Computed values

CH3O adsorbed on Rh(111) precovered with 9.9 CO per nm², 1.01 nm² cell
functional: rev-vdW-DF2
net charge of the adsorbed species by Bader analysis: -0.30 e
adsorbate-induced work function change: -0.53 eV
ω$_{max}$ of the adsorbate (harmonic): 3084 cm-1

CdS [P63mc], inversion domain boundary of the type IDB* on (10-10), under 2% tensile biaxial strain in the plane
functional: HSE06 on r2SCAN geometries
remark: not checked against measurements
fault energy per unit area: 70.7 mJ/m²